DFT results

crystal; system; method; remark; common logarithm of the equilibrium binding constant at 25 °C
ligand substitution in water (C4H4O6²⁻ + [Bi(H2O)8]³⁺ ⇌ [Bi(C4H4O6)(H2O)5]⁺ + 3 H2O); ligand, in any protonation state: L-tartrate; PBE0-D3(BJ)/SMD//B3LYP-D4 with no outer waters; "the same calculation in ωB97M-V/SMD missed its lab check; the method's mean absolute error on like measurements is 8.8 log units"; 17.1